DFT results

alpha-Li7VN4 | r2SCAN meta-GGA | electron density of states mass 2.1 m_e | effective density of conduction states at 300 K 7.5e+19 per cm³ | distance to the next conduction band 0.52 eV | hole mass 1.3 m_e | hole density of states mass 1.4 m_e | effective density of valence states at 300 K 4e+19 per cm³